DFT results

crystal, system, method, remark, result
β-Si3N4(0001) with 6.0 NH2 and 6.0 NH per nm², "band of the free N-H stretch of hydrogen-bonded NH2 bonded to Hf and Si (one mode per cell) at the reacting site before the step N-HfCl2(NH2)* + NH3 → N-HfCl(NH2)2* + HCl (earlier: HfCl4 binds at N-H and loses Cl as HCl, then NH3 replaces the grafted group's Cl with NH2, releasing HCl), 1.5 nm² cell", r²SCAN+rVV10, -, mean length of the stretching bonds 1.020 Å; Cartesian force constant between the bond's two atoms (along the bond) 39.0 eV/Å²
reaction Cu(hfac)2* → Cu(hfac)* + hfac* on Al-terminated θ-CuAl2(001) precovered with 10.9 H per nm², "1.83 nm² cell, hfac: hexafluoroacetylacetonate", RPBE//rev-vdW-DF2, "the saddle has no imaginary mode on a rigid slab; the surface itself rearranges; the layer rearranges into a higher form than its reference, and a lower one may exist", "energy of the transition state relative to the gas-phase reactant -0.94 eV; energy of the transition state less that on the clean surface, both relative to the gas 2.05 eV"